DFT results

Within HSE06, Ge3Sn in No. 156 is found to have a computed band gap of 0.00 eV.
GaO (gallium monoxide) in No. 71 (at 2 GPa) was studied in PBEsol, where its lowest ω_opt(Γ) (< 0 if imaginary) equals 155.2 cm⁻¹, its mean phonon thermal conductivity κph at a temperature of 300 K equals 17.11 W/(m·K) and its Tr(κL)/3 at room temperature with zero isotopic mass variance equals 17.24 W/(m·K).